{"formula": "BiSrRb", "sg": "No. 62", "xc": "r2SCAN meta-GGA", "net magnetic moment [μB per atom]": 0.00}
{"formula": "Sc2MnO4", "sg": "No. 227", "xc": "r²SCAN+U", "net magnetic moment [μB per atom]": 0.00}
{"formula": "spinel Al2ZnS4", "xc": "HSE06+D3", "net magnetic moment [μB per atom]": 0.00}
{"formula": "BiTlSe2", "sg": "No. 194", "xc": "r²SCAN+rVV10", "net magnetic moment [μB per atom]": 0.00}